Calculated properties

| compound | space group | system | theory | remark | highest-frequency Γ mode without LO–TO splitting [cm-1] |
|---|---|---|---|---|---|
| GeSi₂ | I4̄m2 | +1% equibiaxial strain in (001), other strain components zero | DFT (PBEsol) | without LO-TO splitting | 467 |